Formula & Symmetry & System & Functional & Electronic density of states near the Fermi level (within about 0.2 eV) [states/eV per atom] \\
\hline
IrPdCuGa(110) slab & F-43m & d$_{slab}$ = 6.3 Å & optB88-vdW & 0.806 \\